First-principles data

CO5Ti4 (P-1), neutral O vacancy defect (site 3 of 3), 30-atom cell by GFN1-xTB (tight binding) => density of states within about 0.4 eV of the Fermi level 1.381 states/eV per atom